Calculations on Al2GaN3 (Cm) with HSE06 with spin-orbit coupling where it matters, at 300 K yield an electron density-of-states effective mass (HSE06) of 0.28 m_0.
Calculations on In3SeS3 (I-43m) with DFT-r2SCAN yield a mean atomic volume of 23.3 Å^3/atom.
With DFT (LDA), we obtain for CuMg2Li2 (01-15) (R-3m) a surface energy of 0.93 J/m^2.
Calculations on SnCo2Er2 (Cmmm) with DFT-r2SCAN yield a formation energy per atom of -0.45 eV per atom.